C96H54 model of a-C:H at 36 at% H, one CO2 molecule, min.-energy site, 1 cell, d(center–nearest atom) = 2.44 Å in pristine glass, min. contact d(O···H) = 2.48 Å
functional: PBE0-D3(BJ) on r²SCAN+rVV10 geometries
remark: not checked against measurements; the glass is a bond-switching model; for the intact gas, which may also react with the glass
solution energy E_sol (gas-phase reference, negative = bound): -0.37 eV

2-atom Rh cluster on bare NiSi(010), in the setting Pnma, whose b is the shortest axis, minimum-energy geometry found, adsorbate–surface reaction allowed
functional: RPBE
remark: the same calculation in r2SCAN+rVV10 missed its lab check; may include a change of the surface itself; it reacts with the surface, and a lower structure may well be missing; the thin slab distorts; the surface is metastable, as it has a lower form
cluster binding energy per atom vs. separated adatoms on the surface (positive = bound): 0.00 eV
ΔE per atom relative to bulk metal: -1.04 eV
E_bind per atom, free-atom reference (positive = stable): 6.03 eV